compound; space group; case; experimental value; method; remark; result
VTiMnO4; Cm; -; -; r2SCAN; not the ground state; magnetic moment 1.03 μ_B/atom
zinc-blende InN; -; +2.25% shear, axes [110] and [001]; unstrained InN (zincblende, F-43m): band gap 0.61 eV (direct); HSE06; -; calculated bandgap 0.49 eV